DFT results

AM05 gives Pb replacing Ga (PbGa) in La-Ga compound LaGa3 (P63/mmc) (1 in 18) a density of states within about 0.4 eV of the Fermi energy of 0.310 states/eV per atom.
optB86b-vdW predicts that the Ti-Ni-Cu compound TiNi2Cu (P4/mmm) has a density of states within about 0.4 eV of the Fermi energy of 0.561 states/eV per atom.